Calculated properties

formula, case, functional, remark, result
amorphous Sc2O3, one H2O molecule, rev-vdW-DF2 on r2SCAN+rVV10 geometries, "not checked against measurements; a learned potential made the glass; for the intact gas, which may also react with the glass", "median over 5 cells of the minimum solution energy (relative to the free gas, negative if bound) 0.06 eV"
a free-standing (101) film of 8 cation layers cut from polar orthorhombic (Pca21) Hf0.5Zr0.5O2, "polar axis c, Hf and Zr in alternate planes, at -3% biaxial strain, bare, faces named by its polarization as cut", r2SCAN+rVV10, not checked against measurements, energy of the bulk counterpart under the same strain above the strain-free bulk P21/c phase 117.9 meV per cation